Ba2Bi2Eu2O (I4/mmm, tetragonal) was studied in r²SCAN+rVV10, where its formation energy equals -1.79 eV per atom.